{"compound": "monoclinic CaCdZnNAs", "space_group": "P21/m", "method": "PBEsol", "remark": "doubtful: the cell and its end members may not have kept one structure", "energy of mixing from Ca2ZnNAs and Cd2ZnNAs in the P21/m structure [meV/atom]": -69.96}